Computed values

* isolated Ta adatom at the B-type step (triangular microfacet) on Ir(111): PBEsol energy change for attachment to the step from the lower terrace, relative to the terrace site -1.086 eV